Simulation summary

cubic Y2O3 in Ia-3, Co on Y's site, on the Y site with 6 O neighbours at a mean 2.28 Å, net spin 4 μB at charge 0 and 3 μB at charge -1 by r2SCAN (remark: the carrier changes its orbital on the way; a real capture probably passes through an excited state; the host also self-traps holes; such barriers missed their lab check, and real ones can be far lower) -> Marcus capture barrier (hole capture at charge -1) 0.15 eV
Ge at the Σ5 (310)[001] symmetric tilt grain boundary in fcc Rh, one solute atom per 0.91 nm² by r2SCAN (remark: only its sign was checked against measurements) -> Rice-Wang change in the work of separation per solute atom (negative if embrittling) (solute left where the cleavage finds it) -0.89 eV, change in the work of separation per area (solute left where the cleavage finds it) -0.16 J/m²
perovskite SrZrO3 with 1 La for Sr and 1 Li for Sr in 8 formula units, lowest arrangement found, stress-free, space group Pm, pseudocubic axes a ≤ b ≤ c, single domain at 0 K and fixed strain by r²SCAN+rVV10 with PBEsol's Born charges and ε∞ (remark: this method missed its lab check; the cell is polar, so this may be a frozen ferroelectric's response) -> mean static permittivity 32.8, static permittivity along a 36.7, static permittivity along b 31.4, static permittivity along c 30.2
Cl occupying Mo sites at the coincidence-lattice interface of tetragonal MoSi2(110) against N-terminated TaN(0001) (WC structure), Γ = 1/0.71 atoms/nm², 4:9 interface supercell, twisted by 0.1°, TaN lattice strained 2.8% and 2.5% by r2SCAN (remark: this method missed its lab check; an idealized interface, with no sites tried inside the TaN; may depend strongly on the coverage; the fracture surfaces are metastable; the host has moments that may be an artifact) -> Rice-Wang change in the work of separation per solute atom (negative if embrittling) (solute on the MoSi2 fracture surface) -4.53 eV, change in the work of separation per area (solute on the MoSi2 fracture surface) -1.03 J/m²
bare, unpassivated (-111) surface of the monoclinic polymorph of ZrO2, C atom (bonded to 2 H, C and Zn) of intact adsorbed ZnEt2, surface coverage 0.75 nm⁻² by r²SCAN on r²SCAN+rVV10 geometries -> Bader charge of C (ground state) -0.33 e, Bader charge of C (with the core hole, counting its charge) -1.14 e, adsorbate's gain of Bader electrons with the core hole (which overstates the charge transfer) 0.18
(10-10) facet of LaCl3, reaction La(SCH3)2* + Cl* → La vacancy + LaCl(SCH3)2(g) at a top La atom (originally bonded to 8 Cl), surface unit cell of 1.96 nm² by HSE06-D3(BJ)//r²SCAN+rVV10 (remark: not checked against measurements) -> desorption energy of the etch product 6.15 eV
SiH2I2 adsorbed on bare Pt(111), coverage 0.94 per nm², reacted: split into SiH (on Pt), H (on Pt) and 2 × I (on Pt), 1 Si-H and 2 I-Si bonds opened by r²SCAN+rVV10 in VASP (remark: this method missed its lab check) -> reactive adsorption energy from the gas (negative if exothermic) -4.96 eV
amorphous oxide with a metal composition of In:Ga:Zn = 2:1:3, O atom (bonded to 1 Ga and 2 Zn at 1.78 to 1.97 Å), defect-free quenched configuration #7 by HSE06 on r²SCAN geometries (remark: such values missed their lab check; a learned potential made the glass) -> quadrupole coupling C_Q of ¹⁷O 5.33 MHz